Calculated properties

PBE+D3 predicts that AgAl (space group P2/m) has an average DOS within approximately ±0.2 eV of the Fermi level of 0.329 states/eV per atom.